Formula  Space group  System  Functional  Remark  Vertical excitation energy from the defect level to the CBM, initial charge state +2 [eV]  Photon energy of vertical emission on hole capture at charge +2, if radiative [eV]
Ga1 In1 O4 Zn1  P2/m  Sn-vacancy pair (Sn_{Ga}–V_{O}), ordered-cation cell, O site, neighbours 1 Ga + 3 In, d_avg = 2.15 Å, M = 0 μB (q = +3), M = 1 μB (q = +2), metastable at q = +2  HSE  one charge is never the lowest (negative U); the pair isn't bound at some charges; such energies were too low in their lab check  2.91  0.11